r2SCAN gives Sc at the Zr position (ScZr) (site 1 of 3) in HfZr2Co3 (P-3m1, #164) (on 1 of 12 sublattice sites) a unit-cell edge length a of 4.514 Å, a unit-cell edge length c of 11.07 Å, a mean dopant-site bond length (CN = 8) of 2.779 Å and a lattice volume change on a per-atom basis of -0.292 %.
r2SCAN gives B7P2As3Sb2 (R3m, #160) a unit-cell edge length a of 3.433 Å and a unit-cell edge length c of 58.98 Å.
r2SCAN predicts that Ta5W3 (P4/mmm, #123) has a unit-cell edge length a of 3.243 Å, a unit-cell edge length c of 13.02 Å, a mass density of 17.67 g cm⁻³, a mean NN distance of 2.780 Å and a separation of the closest pair of atoms of 2.770 Å.
r2SCAN predicts that Mn at the Fe position (MnFe) in Ba3Fe2InO9 (P-3m1, #164) (on 1 of 4 sublattice sites) has a unit-cell edge length a of 5.657 Å, a unit-cell edge length c of 6.958 Å, a mean dopant-site bond length (CN = 6) of 1.960 Å and a lattice volume change on a per-atom basis of -0.308 %.
PBEsol gives Br at the Cl position (BrCl) in AmOCl (P4/nmm, #129) (on 1 of 8 sublattice sites) a unit-cell edge length a of 3.951 Å, a unit-cell edge length c of 6.747 Å, a mean dopant-site bond length (CN = 13) of 3.206 Å and a lattice volume change on a per-atom basis of 1.225 %.
r2SCAN gives Nb substituting for Si in Si (Ia-3) (1 in 64) a unit-cell edge length a of 6.642 Å, a mean dopant-site bond length (CN = 4) of 2.545 Å and a lattice volume change on a per-atom basis of -0.191 %.
PBEsol gives Ti substituting for Ta in GdTaO4 (P2/c) (25% Ti) a unit-cell edge length a of 5.116 Å, a cell parameter along the b axis of 5.442 Å, a unit-cell edge length c of 5.335 Å, a mean dopant-site bond length (CN = 6) of 2.012 Å and a lattice volume change on a per-atom basis of -1.145 %.
r2SCAN predicts that vanadium at the Pt position in fluorite-type PtSn2 (on 1 of 8 sublattice sites) has a unit-cell edge length a of 6.477 Å, a mean dopant-site bond length (CN = 8) of 2.785 Å and a lattice volume change on a per-atom basis of -0.182 %.
r2SCAN predicts that CrFe2AlB4 (Pmmm, #47) has a unit-cell edge length a of 2.901 Å, a cell parameter along the b axis of 2.909 Å and a unit-cell edge length c of 8.056 Å.
r2SCAN predicts that S at the N position (SN) (next to 1 Ta and 5 Zr) in Zr5TaN6 (Pm, #6) (on 1 of 12 sublattice sites) has a unit-cell edge length a of 3.178 Å, a cell parameter along the b axis of 5.584 Å, a unit-cell edge length c of 8.429 Å, a mean dopant-site bond length (CN = 6) of 2.441 Å and a lattice volume change on a per-atom basis of 3.976 %.
r2SCAN gives Pd2Al (Pnma) a unit-cell edge length a of 5.414 Å, a cell parameter along the b axis of 4.072 Å, a unit-cell edge length c of 7.804 Å, a mass density of 9.260 g cm⁻³, a mean NN distance of 2.548 Å and a separation of the closest pair of atoms of 2.546 Å. Experimentally, Pd2Al (Pnma) has a density of 9.339 g/cm³ (X-ray).
r2SCAN gives Ge substituting for Al in TiMo5Al2 (P-4m2) (1 in 8) a unit-cell edge length a of 4.973 Å, a unit-cell edge length c of 4.923 Å, a mean dopant-site bond length (CN = 12) of 2.769 Å and a lattice volume change on a per-atom basis of -0.201 %.
r2SCAN gives ZrPtSi2 (Cmcm, #63) a unit-cell edge length a of 3.760 Å, a cell parameter along the b axis of 17.85 Å, a unit-cell edge length c of 3.916 Å, a mass density of 8.656 g cm⁻³, a mean NN distance of 2.479 Å and a separation of the closest pair of atoms of 2.341 Å.
PBEsol gives W at the Hf position (WHf) in MgHf2Ni9 (P4/mmm, #123) (on 1 of 8 sublattice sites) a unit-cell edge length a of 3.652 Å, a unit-cell edge length c of 10.87 Å, a mean dopant-site bond length (CN = 12) of 2.526 Å and a lattice volume change on a per-atom basis of -0.691 %.
r²SCAN+D3(BJ) predicts that Li at the Ta position (LiTa) (site 2 of 2) in 4Hb-TaS2 (on 1 of 12 sublattice sites) has a unit-cell edge length a of 3.364 Å, a unit-cell edge length c of 23.47 Å, a mean dopant-site bond length (CN = 6) of 2.564 Å and a lattice volume change on a per-atom basis of 0.052 %.
r²SCAN+D3(BJ) predicts that Sr at the In position (SrIn) (3-fold site) in In3Se4 (R-3m, #166) (on 1 of 12 sublattice sites) has a unit-cell edge length a of 4.028 Å, a unit-cell edge length c of 38.67 Å, a mean dopant-site bond length (CN = 3) of 2.920 Å and a lattice volume change on a per-atom basis of 2.762 %.
PBEsol predicts that a (010)-cut slab of La2YRhPd2Sn3 (t_film ≈ 13 Å, surface ∥ parent {10-10}_hex) has a unit-cell edge length a of 4.071 Å, a cell parameter along the b axis of 7.513 Å, a mean NN distance of 2.815 Å and a thickness t measured between outermost atomic centres of 11.54 Å.
HSE06 predicts that Se at the O position (SeO) (next to 2 Ta) in Ca2Ta2O7 (Fd-3m, #227) (on 1 of 28 sublattice sites) has a unit-cell edge length a of 10.55 Å, a mean dopant-site bond length (CN = 2) of 2.428 Å and a lattice volume change on a per-atom basis of 3.489 %.
r2SCAN gives Cu at the Mg position (CuMg) (11-fold site) in Mg3Pt2Sn2 (P63/mmc, #194) (on 1 of 18 sublattice sites) a unit-cell edge length a of 4.462 Å, a unit-cell edge length c of 16.11 Å, a mean dopant-site bond length (CN = 11) of 2.839 Å and a lattice volume change on a per-atom basis of -1.112 %.
r2SCAN predicts that Ni at the Zn position (NiZn) in Y4Au3Zn (P4/mmm, #123) (on 1 of 4 sublattice sites) has a unit-cell edge length a of 3.568 Å, a unit-cell edge length c of 14.26 Å, a mean dopant-site bond length (CN = 14) of 3.258 Å and a lattice volume change on a per-atom basis of -0.989 %.
r²SCAN+D3(BJ) gives TaPdNiTe3 (P21/m, #11) a unit-cell edge length a of 7.613 Å, a cell parameter along the b axis of 3.755 Å, a unit-cell edge length c of 10.32 Å, a mass density of 8.557 g cm⁻³, a mean NN distance of 2.585 Å and a conventional-cell β of 106.4 °.
r2SCAN gives Sc4CuC2Sb (P-6m2, #187) a unit-cell edge length a of 3.401 Å and a unit-cell edge length c of 13.49 Å.
r2SCAN gives LaSnSe (I4/mmm) a unit-cell edge length a of 4.219 Å and a unit-cell edge length c of 19.32 Å.
r2SCAN predicts that Al6P5As (C222, #21) has a unit-cell edge length a of 5.511 Å, a cell parameter along the b axis of 16.53 Å and a unit-cell edge length c of 5.511 Å.